Calculated properties

Hg$_{2}$BiTlBr$_{4}$ (Cm); r²SCAN+rVV10; formation enthalpy: -0.6 eV per atom
CoSe (Pmmn); r²SCAN+rVV10; formation enthalpy: -0.2 eV per atom [measured: CoSe (P63/mmc): formation enthalpy -14.6 kcal/mol (298 K)]